compound, space group, case, theory, remark, result
Th3P4-type Np3As4, No. 220, "substitutional antimony on the arsenic site (Sb_As), 1 in 16", DFT-PBEsol, -, density of states within about 0.4 eV of the Fermi level 2.489 states/eV per atom; spin polarisation near the Fermi level 85.48 %; net spin moment of the cell 37.04 μB; largest spin moment on one atom 3.005 μB
Ti3Te, No. 1, "substitutional chlorine on the tellurium site (Cl_Te), 1 in 8", DFT-PBEsol, -, density of states within about 0.4 eV of the Fermi level 0.893 states/eV per atom
Nb2RhCo2, No. 127, "neutral niobium on the rhodium site (Nb_Rh), 30-atom cell", DFT-HSE06, -, density of states within about 0.4 eV of the Fermi level 0.447 states/eV per atom
Sc2Mn3Al, No. 166, "neutral aluminum vacancy (V_Al), 24-atom cell", MVS, -, density of states within about 0.4 eV of the Fermi level 0.948 states/eV per atom
KLa2MnO5, No. 71, -, r²SCAN+rVV10, -, density of states within about 0.4 eV of the Fermi level 0.171 states/eV per atom; spin polarisation near the Fermi level 100 %; largest spin moment on one atom 3.524 μB
Zr2Ir3PtSi4, No. 21, "substitutional hafnium on the zirconium site (Hf_Zr), 1 in 6", r²SCAN+D3(BJ)+SOC, -, density of states within about 0.4 eV of the Fermi level 0.365 states/eV per atom
α-Sr2VO4, -, "substitutional gallium on the vanadium site (Ga_V), 1 in 5", DFT-PBEsol, -, density of states within about 0.4 eV of the Fermi level 0.256 states/eV per atom; spin polarisation near the Fermi level 59.29 %; net spin moment of the cell 2.416 μB; largest spin moment on one atom 0.466 μB
Pd2Au2Cu, No. 12, "substitutional cadmium on the palladium site (Cd_Pd) (next to 7 Au, 3 Cu and 2 Pd), 12.5% Cd", DFT-PBEsol, "doubtful: the average over energy may be far from the value at the Fermi level itself, and can even change the other way", density of states within about 0.4 eV of the Fermi level 0.439 states/eV per atom
AlB2-type MgB2, P6/mmm, -, HSE12s, -, density of states within about 0.4 eV of the Fermi level 0.160 states/eV per atom
Y2Ni4GeAs3, P-4m2, -, SG4, -, density of states within about 0.4 eV of the Fermi level 0.497 states/eV per atom
MoWFe6Si4, No. 139, -, GAM, -, density of states within about 0.4 eV of the Fermi level 0.653 states/eV per atom; energy of mixing from WFe3Si2 and MoFe3Si2 in the P4/mmm structure 0.174 meV/atom
Sr2ZnAl3, No. 8, "substitutional calcium on the strontium site (Ca_Sr) (site 2 of 2), 1 in 8", r²SCAN+SOC, -, density of states within about 0.4 eV of the Fermi level 0.402 states/eV per atom
Ti2Pt, I4/mmm, -, DFT-PBEsol, -, density of states within about 0.4 eV of the Fermi level 0.733 states/eV per atom
Ru17PbB18, No. 160, -, DFT-r2SCAN, -, density of states within about 0.4 eV of the Fermi level 0.311 states/eV per atom
trinickel boride, No. 1, "substitutional iron on the nickel site (Fe_Ni) (next to 3 B and 10 Ni), 1 in 24", DFT-PBEsol, -, density of states within about 0.4 eV of the Fermi level 0.868 states/eV per atom; spin polarisation near the Fermi level -6.83 %; net spin moment of the cell 2.791 μB; largest spin moment on one atom 2.121 μB
Zr3NbRu, R3m, -, MS-PBEl, -, density of states within about 0.4 eV of the Fermi level 0.914 states/eV per atom
Sc4PAsSb2, No. 10, -, r²SCAN+SOC, -, density of states within about 0.4 eV of the Fermi level 0.190 states/eV per atom
La4PSbAs2, No. 65, -, DFT (LDA), -, density of states within about 0.4 eV of the Fermi level 0.193 states/eV per atom
Hf2MoPt, No. 225, "substitutional zinc on the platinum site (Zn_Pt), 1 in 8", optB86b-vdW, -, density of states within about 0.4 eV of the Fermi level 0.454 states/eV per atom
HfNiAuAl, No. 164, "neutral hafnium vacancy (V_Hf), 32-atom cell", DFT-r2SCAN, -, density of states within about 0.4 eV of the Fermi level 0.406 states/eV per atom
CaRu2Ga3, No. 63, "substitutional palladium on the ruthenium site (Pd_Ru), 1 in 8", DFT-HSE06, -, density of states within about 0.4 eV of the Fermi level 0.388 states/eV per atom
Sc9Al3N2, No. 164, -, DFT-r2SCAN, -, density of states within about 0.4 eV of the Fermi level 0.763 states/eV per atom
Nb2AlW12, No. 87, -, DFT-PBEsol, -, density of states within about 0.4 eV of the Fermi level 0.564 states/eV per atom; shear modulus (Hill average) 124.0 GPa; Young's modulus (Hill average) 324.6 GPa; elastic constant C11 446.7 GPa; elastic constant C12 203.6 GPa; elastic constant C13 194.7 GPa
TaMoCN, No. 156, "neutral molybdenum vacancy (V_Mo) (site 2 of 2), 32-atom cell", DFT-r2SCAN, -, density of states within about 0.4 eV of the Fermi level 0.354 states/eV per atom